According to rev-vdW-DF2, MoO2Cl2 on the (110) surface of molybdenum precovered with 7.1 CO species per nm² (1.12 nm² cell) (remark: this method missed its lab check on clean surfaces; it may split as it lands) has an adsorption energy, with more negative values meaning stronger binding of -3.79 eV and an adsorption energy relative to that on the clean surface (positive = destabilized) of 1.20 eV.